tetragonal ordered Mg₀.₅Hg₀.₅SnP₂ (space group I4̄), (001) surface / r2SCAN+rVV10 (remark: may be polar) / surface energy γ: 0.87 J m⁻²
ScAsTe (space group Pnma), (101) surface / r2SCAN+rVV10 / surface energy γ: 0.72 J m⁻²
Hf3RhO (space group Cmcm), (041) surface / r2SCAN / surface energy γ: 1.93 J m⁻²
orthorhombic ordered ZnSnSb₀.₅P₁.₅ (space group P222₁), (101) surface / r2SCAN / surface energy γ: 0.66 J m⁻²
orthorhombic CsNO₃ (cesium nitrate) (space group Pmmn), (101) surface / r2SCAN+rVV10 / surface energy γ: 0.26 J m⁻²
tetragonal Ga₂BiSb (space group I4̄2d), (116) surface / r2SCAN+rVV10 / surface energy γ: 0.65 J m⁻²
Ru5Si3 (space group Pbam), (001) surface / r2SCAN / surface energy γ: 2.27 J m⁻²
cubic Mn₇Fe (space group Im3̄m), (321) surface / r2SCAN / surface energy γ: 1.85 J m⁻²
rhombohedral HfH₂Te (space group R3̄m), (0001) surface / r2SCAN+rVV10 / surface energy γ: 0.16 J m⁻²
cubic OsGa (space group Pm3̄m), (110) surface / r2SCAN / surface energy γ: 1.87 J m⁻²
Pd4Ag3 (space group Immm), (015) surface / r2SCAN / surface energy γ: 1.36 J m⁻²
Rb3Ta(O2)4 (space group I-42m), (213) surface / r2SCAN (remark: may be polar) / surface energy γ: 0.41 J m⁻²
rhombohedral Y₃MoO₆ (space group R3̄), (112̄3) surface / r2SCAN+U (remark: may be polar) / surface energy γ: 1.45 J m⁻²
monoclinic BeSnAsP (space group Cc), (221) surface / r2SCAN+rVV10 / surface energy γ: 1.08 J m⁻²
tetragonal SrZnBi₂ (space group I4/mmm), (105) surface / r2SCAN / surface energy γ: 0.46 J m⁻²
Nb8Mo (space group Fmmm), (100) surface / r2SCAN+rVV10 / surface energy γ: 2.58 J m⁻²
La5Pt2 (space group C2/c), (11-1) surface / r2SCAN / surface energy γ: 0.84 J m⁻²
monoclinic Sc₄Pd₂In₅ (space group P2/m), (001) surface / r2SCAN / surface energy γ: 1.15 J m⁻²
Ag2InAlSe2S2 (space group C2), (001) surface / r2SCAN / surface energy γ: 0.43 J m⁻²
orthorhombic Y₂CuSn₆ (space group Cmmm), (111) surface / r2SCAN / surface energy γ: 0.83 J m⁻²
monoclinic BaCu₂Sn₂ (space group C2/m), (310) surface / r2SCAN+rVV10 / surface energy γ: 0.77 J m⁻²
cubic ordered Hg₀.₇₅Zn₀.₂₅S (space group P4̄3m), (310) surface / r2SCAN+rVV10 (remark: perhaps lowered by a distortion) / surface energy γ: 0.43 J m⁻²
orthorhombic Ag₂SiO₃ (silver metasilicate) (space group P2₁2₁2₁), (021) surface / r2SCAN (remark: may be polar) / surface energy γ: 0.87 J m⁻²
Zr2Ir3In2 (space group R-3m), (0001) surface / r2SCAN / surface energy γ: 0.81 J m⁻²